Q: What does DFT-HSE06 give for α-stannous sulfide (at p = 4 GPa)?
A: The calculated smallest direct gap is 1.145 eV.
Measurements on SnS (orthorhombic, Pnma) at ambient pressure find a smallest direct gap of 1.3 eV.